| compound | method | length of the new nickel–bromine bond in the first reaction product [angstrom] | Mayer bond index for the Ni-Br bond formed in the first product | Hirshfeld charge of Ni in the first product [e] | H-C distance (new bond, second product) [angstrom] | Mayer bond index for the H-C bond formed in the second product |
|---|---|---|---|---|---|---|
| protonolysis reaction Ni(CH2CHCH2)2(g) + HBr(g) → Ni(CH2CHCH2)Br(g) + CH3CHCH2(g) | ωB97X-D3(BJ) | 2.21 | 0.92 | 0.14 | 1.10 | 0.96 |